Computed values

Q: What does HSE06 hybrid DFT give for PtNi3Al4 (Im-3m)?
A: The Hill-averaged Poisson ratio is 0.329, the isotropic aggregate V_P is 5.813 km s⁻¹, the transverse wave speed c_T in a polycrystalline solid is 2.932 km s⁻¹ and the elastic-constant Debye temperature T_D is 421.2 K.